{"formula": "clean Ru(0001) surface versus an a-SiO2 surface with 4.1 OH groups per nm²", "case": "initial uptake of bis(diethylamino)silane after the inhibitor aniline (100 Pa; a layer with a one-molecule gap in each cell wherever it stays), precursor pressure at the surface 10 Pa", "xc": "transition-state theory on rev-vdW-DF2//r2SCAN+rVV10 (no better than guessing on published processes)", "remark": "this method missed its lab check on sticking probabilities; first steps on ideal surfaces, not a film's selectivity; one patch of a glass that a learned potential made; the reference surface relaxed to a lower form; the slab has a lower form; this approach missed its lab check on selectivity; uptake on Ru(0001) is rough", "log10 of the ratio of the uptake rate on Ru(0001) to that on SiO2 at 150 °C": 0.4, "log10 of the ratio of the uptake rate on Ru(0001) to that on SiO2 at 250 °C": 1.7, "log10 of the ratio of the uptake rate on Ru(0001) to that on SiO2 at 350 °C": 2.7}